Simulation summary

Within r2SCAN+rVV10, wurtzite-type AlN with magnesium substituted on 25% and titanium on 25% of the cation sites (stress-free, one Al₂₄Mg₁₂Ti₁₂N₄₈ SQS, homogeneous ferroelectric reversal along the path through the layered-hexagonal nonpolar reference) (remark: not checked against measurements) is found to have an energy of the reversed state relative to the start, with the dopants left in place of 9.8 meV per formula unit and a spontaneous polarization (half the charge switched along c) of 115.0 μC/cm². Within rev-vdW-DF2, delta-Pd₂Al₃ is found to have a volume of 16 Å³ per atom.